[HSE] LiCdBO3 in P-1, (001) surface, 5.5 Å film: ionization energy = 6.88 eV
[LDA] K2PdS2(100) surface in Immm, No. 71, 7.2-Å-thick slab: ionization energy = 3.35 eV
[v2-sregTM] ordered In0.6Ga0.4P(100) surface in I-4m2, No. 119, 6.0-Å-thick slab: ionization energy = 5.29 eV
[HSE] CdZn2Te3(100) surface in Cmc21, No. 36, 19.7-Å-thick slab: ionization energy = 5.77 eV
[r2SCAN+D3(BJ)] LiMgCl2Br(010) surface in P21/m, No. 11, 5.6-Å-thick slab: ionization energy = 7.37 eV
[LDA] In4GaPAs4(010) surface in Cm, No. 8, 8.4-Å-thick slab: ionization energy = 5.19 eV
[LDA] Cd2HgS2Se in Cmc21, (100) surface, 12.6 Å film: ionization energy = 5.81 eV
[HISS] In4GaPSb4(010) surface in Cm, No. 8, 6.7-Å-thick slab: ionization energy = 5.24 eV
[r2SCAN+D4] Ca4O3F2(001) surface in C2/m, No. 12, 14.3-Å-thick slab: ionization energy = 5.31 eV
[r2SCAN+D3(BJ)] ordered In0.5Ga0.5Se in P3m1, No. 156, 2D sheet, layer count 3 (remark: doubtful): ionization energy = 5.55 eV
[r²SCAN] TlHClBr(010) surface in Cm, No. 8, 12.5-Å-thick slab: ionization energy = 6.26 eV
[MGGAC] NiSiSe, (100) film, about 8 Å thick, with Te for the outermost Se: ionization energy = 4.84 eV
[HISS] AgCl(11-20) surface in R3m, No. 160, 8.4-Å-thick slab: ionization energy = 8.05 eV; vs experiment: AgCl (Fm-3m): ionisation energy 7.55 eV (UPS)
[r2SCAN+D3(BJ)-ATM] BaOsF6(11-20) surface in R-3, No. 148, 7.5-Å-thick slab: ionization energy = 5.60 eV
[GGA-PBEsol] MgCu2Se2(11-20) surface in R-3m, No. 166, 15.7-Å-thick slab: ionization energy = 4.77 eV
[r²SCAN] Cs2HfCl4Br2(010) surface in C2/m, No. 12, 14.7-Å-thick slab: ionization energy = 6.88 eV
[HSE] PtAgO2 in C2/m, (110) surface, 8.8 Å film: ionization energy = 6.29 eV
[r2SCAN+D3(BJ)] ordered InSe0.5S0.5 in Pmn21, No. 31, 2D sheet, layer count 2: ionization energy = 6.09 eV
[HSE06+D3(BJ)] Pt3Se4Te2 in Cm, No. 8, 2D sheet, 1-layer-thick film (remark: doubtful): ionization energy = 5.29 eV
[GGA-PBEsol] AgBiF4 in P4/mmm, (101) surface, 6.5 Å film: ionization energy = 6.16 eV
[rVV10] HfPtS3Se in Pm, No. 6, 2D sheet, layer count 2 (remark: doubtful): ionization energy = 6.30 eV
[HSE] Cs5AuBr4 in I4/mmm, (001) surface, 18.0 Å film: ionization energy = 4.91 eV
[GGA-PBEsol] Cd3SSeTe(100) surface in Imm2, No. 44, 8.7-Å-thick slab: ionization energy = 5.42 eV
[HSE12] KFeAgF6(100) surface in C2, No. 5, 5.9-Å-thick slab: ionization energy = 9.42 eV
[HSE] CoCuO3(11-20) surface in R-3, No. 148, 9.7-Å-thick slab (remark: doubtful): ionization energy = 6.95 eV
[rev-vdW-DF2] LaAuZnAs2(11-20) surface in P3m1, No. 156, 8.6-Å-thick slab: ionization energy = 4.10 eV
[HSE] In3Al2PSb4(11-20) surface in R3m, No. 160, 8.8-Å-thick slab: ionization energy = 5.21 eV
[GGA-PBEsol] SnSeTe in Pnma, (010) surface, 6.0 Å film: ionization energy = 5.03 eV
[GGA-PBEsol] ScAgSe2(100) surface in P212121, No. 19, 4.0-Å-thick slab: ionization energy = 5.80 eV
[r²SCAN] Rb2NaRhBr6(10-10) surface in P-3m1, No. 164, 12.7-Å-thick slab: ionization energy = 5.61 eV
[HSE] RbNaTlBi, thin film exposing the (11-20) face, ≈11-Å-thick layer, indices in the ordered crystal's lattice basis: ionization energy = 3.11 eV
[GGA-PBEsol] MgCdZnTe3(010) surface in Imm2, No. 44, 4.5-Å-thick slab: ionization energy = 5.52 eV